Calculated properties

1. ordered In0.2Al0.8P0.2Sb0.8 (I-4, tetragonal): mBJ average electron effective mass 0.32 m0
2. ZnCu4Hf (F-43m, cubic): MS-PBEl D(E) averaged from about 0.2 eV below to about 0.2 eV above E_F 0.183 states/eV per atom
3. ordered Cu2HgSi0.5Ge0.5S2Se2 (P1, triclinic): HSE computed minimum direct energy gap 1.087 eV
4. Y8C2BiPb3 (Amm2, orthorhombic): r²SCAN D(E) averaged from about 0.4 eV below to about 0.4 eV above E_F 0.439 states/eV per atom
5. Mo5Ta2Ti (I4/mmm, tetragonal), -0.8% uniaxial strain along [110]: EAM (force field) strain energy 0.841 meV/atom, uniaxial stress σ (positive in tension) -2.065 GPa
6. PuSe (Pm-3m): SevenNet-l3i5 (machine-learned potential) (remark: without LO-TO splitting) top zone-centre optical mode 102 cm^-1
7. LaLuNi4Ga2 (P-6m2): HSE bulk modulus K 96 GPa
8. Sc2MgN (P63/mmc, hexagonal), +3% biaxial strain in the (0001) plane, other dimensions held: MACE-MPA-0 (machine-learned potential) strain energy 19.53 meV/atom, mean biaxial stress (tension positive) 5.519 GPa
9. ScSiO (R-3m, rhombohedral), on the lattice of YSiO: r²SCAN photon energy at which the absorption coefficient reaches 10 μm⁻¹ 1.395 eV, reflectance (589 nm) 37.20 %, refractive index at 589 nm 3.773, extinction coefficient at 589 nm 1.118, refractive index at 193 nm 1.764, extinction coefficient at 193 nm 1.833
10. NbTi3C2N2 (R3m, rhombohedral): r²SCAN lattice parameter a 3.060 Å, unit-cell parameter c 29.96 Å, theoretical density 5.917 g cm⁻³, ⟨d_NN⟩ 2.143 Å, d_min(Nb–first shell) 2.182 Å, longest Nb–X distance (X = first-shell neighbor) 2.228 Å
11. VCsCl3 (P63/mmc, hexagonal): vdW-DF2 (remark: doubtful: it includes the strain energy of another functional's geometry) formation enthalpy -2.0 eV/atom
12. CsRbNaYCl6 (F-43m), -0.8% biaxial strain in the (001) plane: GGA-PBEsol (remark: without LO-TO splitting) top zone-centre optical mode 294 cm^-1
13. Mg2PbCuO4 (Pmm2, orthorhombic): HSE computed electronic band gap 2.0 eV
14. AlGa2B2As5 (Cm, monoclinic): MACE-MPA-0 (machine-learned potential) volume per atom 19 Å³ per atom
15. Ni5Co3 (P4/mmm, tetragonal): r²SCAN formation enthalpy 0.0 eV/atom
16. ordered Mo0.75W0.25Te2 (Imm2, orthorhombic), -2.4% uniaxial strain along [100]: r2SCAN+rVV10 (remark: doubtful: two programs disagree under rev-vdW-DF2) strain energy 6.234 meV/atom
17. MoTa2S4Se2 (P-6m2, hexagonal), +3% biaxial strain in the (0001) plane: PBEsol+DMFT largest paramagnetic-state d-shell local moment at long times 0.074 Bohr magnetons, largest instantaneous d-shell magnetic moment 1.777 Bohr magnetons, effective mass enhancement 1.011
18. ReMo4S9Te (Cm, monoclinic), -2.4% biaxial strain in the (001) plane, other dimensions held: HSE03 computed electronic band gap 0.0 eV
19. Mo3S2Te4 (P3m1, trigonal), at 1.5 GPa: r2SCAN+D3(BJ) lattice parameter a 3.378 Å, unit-cell parameter c 20.48 Å, theoretical density 7.074 g cm⁻³, ⟨d_NN⟩ 2.611 Å, d_min(Te–first shell) 2.690 Å, longest Te–X distance (X = first-shell neighbor) 2.691 Å
20. Sc2Sr2O5 (P4/mmm, tetragonal), -3% uniaxial strain along [100], other dimensions held: vdW-DF2 directional harmonic mean hole mass ⟨1/m_h*⟩⁻¹ 1.243 m0, strain energy 6.522 meV/atom, uniaxial stress σ (positive in tension) -4.449 GPa
21. Si5Ge6C (P3m1, trigonal), -0.75% uniaxial strain along [0001]: r²SCAN lattice parameter a 3.834 Å, unit-cell parameter c 18.64 Å, theoretical density 4.116 g cm⁻³, ⟨d_NN⟩ 2.289 Å, d_min(C–first shell) 1.999 Å, longest C–X distance (X = first-shell neighbor) 1.999 Å
22. Ga2SbBi (P-4m2, tetragonal): DFT-LDA second-order elastic constant C44 33.22 GPa, Poisson's ratio (Hill) 0.273, polycrystalline longitudinal elastic wave velocity v_l 3.588 km s⁻¹, transverse wave speed c_T in a polycrystalline solid 2.005 km s⁻¹, θ_D from the mean sound velocity 214.5 K
23. ordered Sn0.8Si0.2S0.8Se1.2 (P3m1, trigonal): PET-OMat-S+D3(BJ) (machine-learned potential) bulk modulus K 40 GPa
24. Hf2Zr2RuRh3 (Pm), Amm2 order with 40% unlike pairs: HISS computed electronic band gap 0.0 eV
25. Y3GeC (Pm-3m, cubic): HSE formation enthalpy -0.7 eV/atom
26. beta-WB (Cmcm, orthorhombic), +0.8% uniaxial strain along [010]: HISS+SOC D(E) averaged from about 0.2 eV below to about 0.2 eV above E_F 0.322 states/eV per atom, ⟨v_F⟩ 7.673 10⁵ m/s, strain energy 0.761 meV/atom, uniaxial stress σ (positive in tension) 3.169 GPa
27. Ag2BaSiSe2Te2 (Fmm2, orthorhombic): HSE volume per atom 29 Å³ per atom
28. Ga4Cu2VZr (P4mm, tetragonal): GGA-PBEsol formation enthalpy -0.2 eV/atom
29. Fe2Pd3 (Cmcm), spins up-down-up-down: GGA-PBEsol magnetic moment 0.0 Bohr magnetons per atom
30. wurtzite ZnTe (P63mc, hexagonal): PET-MAD-S 1.6 (machine-learned potential) second-order elastic constant C44 20.00 GPa, Poisson's ratio (Hill) 0.281, polycrystalline longitudinal elastic wave velocity v_l 3.750 km s⁻¹, transverse wave speed c_T in a polycrystalline solid 2.069 km s⁻¹, θ_D from the mean sound velocity 224.7 K [measured: ZnTe (F-43m): Poisson's ratio 0.3, longitudinal speed of sound 3.8 km/s (298 K); ZnTe (zincblende, F-43m): Debye temperature 223 K (from elastic constants, low-temperature limit)]
31. Sn2NbS5Se (P3m1, trigonal), -0.75% uniaxial strain along [11-20]: r2SCAN+rVV10 lattice parameter a 3.590 Å, unit-cell parameter c 17.97 Å, theoretical density 4.739 g cm⁻³, ⟨d_NN⟩ 2.547 Å, d_min(S–first shell) 2.504 Å, longest S–X distance (X = first-shell neighbor) 2.559 Å
32. Al2In4P5As (P3m1, trigonal), on the lattice of In4Ga2P5As: HSE computed electronic band gap 1.5 eV